Calculated properties

compound, symmetry, case, theory, remark, result
VAlB, Cmcm, -, r²SCAN, the magnetic order is undecided, magnetic moment 0.07 μB per atom
tetragonal Sc4In3Al, P4/mmm, -, r²SCAN, the magnetic order is undecided, magnetic moment 0.00 μB per atom
cubic titanium(IV) carbonate, Pa-3, -, DD-RSH-CAM, -, computed band gap 5.84 eV
tetragonal ScNb2Si2, P4/mbm, (211) surface, r²SCAN, -, work function 3.78 eV